## pseudomorphic Cu on clean cubic TaN(100)
RPBE results
remark: the same calculation in r2SCAN+rVV10 missed its lab check on wetting; depends on the slab's thickness, as the crystal is unstable; a layer relaxed to another structure in this method; includes a change of the substrate itself; a soft, vacancy-free slab, unlike the real crystal
energy per atom to add monolayer 2 from the unstrained bulk metal: -0.40 eV